Computed values

With DFT (LDA), we obtain for Y4Ga2Al (R-3m, no. 166) a formation energy of -0.45 eV per atom.

With DFT-PBEsol, we obtain for CoNiCuAl2 (P3m1, no. 156) a bulk modulus of 151 GPa.

Calculations on NiAgCu3 (R3m, no. 160) with PBEsol+DMFT yield a largest lasting moment of a d shell in the paramagnet of 0.312 μB, a largest instantaneous moment of a d shell of 1.008 μB and a mass enhancement of the quasiparticles of 1.767.

With HSE06+D3(BJ), we obtain for InGa2TeSe2 (P3m1, no. 156) a calculated smallest direct gap of 0.907 eV and a hole mass (harmonic mean over directions) of 0.212 m_e.

With LAK, we obtain for Ti2TaCd (Fm-3m, no. 225) a density of states within about 0.2 eV of the Fermi level of 1.296 states/eV per atom and a mean Fermi velocity of 2.742 10⁵ m/s.

With r2SCAN+rVV10, we obtain for CsPbInCl6 (P312, no. 149) (-0.8% strain applied along the [11-20] axis) a volume of 35.8 Å³ per atom.

With HSE12, we obtain for Cd3ZnS3Se (P3m1) a calculated band gap of 2.12 eV.

With DFT-PBEsol, we obtain for Fe3N2 (I4/mmm, no. 139) (+1.5% strain applied along the [100] axis) (remark: not the ground state) a density of states within about 0.4 eV of the Fermi level of 1.113 states/eV per atom, a highest zone-centre vibration of the computed cell of 667.8 cm⁻¹, a largest spin moment on one atom of 2.106 μB, an energy relative to the unstrained cell of 1.225 meV/atom and a uniaxial stress, positive in tension of 3.105 GPa.

With GFN1-xTB (tight binding), we obtain for ordered Ge0.75Si0.25 (P3m1, no. 156) (+2% biaxial (0001) strain at constant perpendicular cell length) an energy relative to the unstrained cell of 9.757 meV/atom and a mean in-plane stress, positive in tension of 3.105 GPa.

With HISS, we obtain for TiVBr6 (P-31m, no. 162) a net magnetic moment of 0.00 μB per atom.

With DFT-PBEsol, we obtain for ordered Si0.5Sn0.375Ge0.125 (P1, no. 1) a highest zone-centre vibration of the computed cell of 475.0 cm⁻¹ and an energy of mixing from SiGe and SiSn in the C2/c structure of 13.30 meV/atom.

Calculations on HfPt2Se6 (P-3m1) (at 8 GPa) with rVV10 yield a density of states within about 0.2 eV of the Fermi level of 0.156 states/eV per atom.

With MACE-MPA-0 (machine-learned potential), we obtain for cubic double perovskite strontium aluminum tantalate a formation energy of -3.23 eV per atom.

Calculations on Sc6TaSbO2 (Fm-3m, no. 225) with DFT-PBEsol yield a bulk modulus of 114 GPa.

With optB88-vdW, we obtain for ZnCdHg2S4 (I-4, no. 82) a calculated band gap of 0.28 eV.

Calculations on Ni6Au3ZnCu2 (C2/m, no. 12) with DFT-PBEsol yield a density of 12.68 g/cm³, a mean distance to the nearest neighbour of 2.585 Å, a lattice constant a of 8.961 Å, a lattice constant b of 5.220 Å, a lattice constant c of 6.360 Å and a β of the conventional cell of 90.76 °.

Calculations on WRu (Cmmm, no. 65) with PBEsol+DMFT yield a largest lasting moment of a d shell in the paramagnet of 0.016 μB, a largest instantaneous moment of a d shell of 1.510 μB and a mass enhancement of the quasiparticles of 1.056.

Calculations on tungsten digermanide (WGe2) (I4/mmm, no. 139) (biaxially strained by +1% in the (001) plane) with DFT-HSE06 (remark: without LO-TO splitting) yield a highest zone-center phonon frequency of 283 cm⁻¹.

Calculations on MgCoNi2C (P4/mmm, no. 123) with DFT (LDA) yield a density of states within about 0.2 eV of the Fermi level of 0.694 states/eV per atom.

With DFT-r2SCAN, we obtain for SrLaInSn (F-43m) a formation energy of -0.63 eV per atom.

With DFT-r2SCAN, we obtain for ThTlInF6 (P-6, no. 174) a mean electronic relative permittivity of 3.336 and a long-wavelength refractive index (mean over directions) of 1.827.

With HSE06+BSE, we obtain for cadmium metatantalate (CdTa2O6) (Imm2, no. 44) a refractive index at 589 nm with excitons of 2.435.

Calculations on tetrataenite (NiFe) (-1.5% strain applied along the [100] axis) with DFT-r2SCAN yield a calculated band gap of 0.00 eV.

With HISS, we obtain for LaAg2GeSi (I4mm, no. 107) (biaxially strained by -1.2% in the (001) plane) a volume of 20.0 Å³ per atom.